{"formula": "TaGaCa2O6", "sg": "I4/m", "xc": "DFT-PBEsol", "mass per unit volume [g/cc]": 6.153, "average distance from each atom to its closest neighbor [Å]": 2.058, "cell parameter a [Å]": 5.421, "c-axis length [Å]": 7.838, "mean bond length between the Ca site and its 12 nearest neighbours [Å]": 2.746}
{"formula": "AgTi2", "sg": "I4/mmm", "case": "-1% biaxial strain in the (001) plane", "xc": "DFT-PBE", "density of electronic states g(E) within roughly 0.2 eV on either side of the Fermi level [states/eV per atom]": 0.759, "⟨vF⟩ [10⁵ m/s]": 3.213}
{"formula": "Li3Ge", "sg": "Fm-3m", "xc": "PET-MAD-S 1.6 (machine-learned potential)", "cell volume per atom [Å³/atom]": 15}
{"formula": "PbSiGe2", "sg": "Pm", "case": "P1 order with 67% unlike pairs", "xc": "DFT-r2SCAN", "energy relative to the Cm ordering [meV atom⁻¹]": 26.80}
{"formula": "MoCrNaS4", "sg": "P2/m", "xc": "DFT-PBE", "remark": "doubtful", "net magnetization [Bohr magnetons per atom]": 0.2}
{"formula": "YLa5O9", "sg": "P3m1", "xc": "DFT-PBE", "cell volume per atom [Å³/atom]": 16}
{"formula": "ZrHf3N4", "sg": "Cmmm", "case": "-1% biaxial strain in the (001) plane", "xc": "DFT-PBE", "theoretical energy band gap [eV]": 0.0}
{"formula": "ZrCe2O6", "sg": "Immm", "xc": "MACE-MPA-0 (machine-learned potential)", "cell volume per atom [Å³/atom]": 13}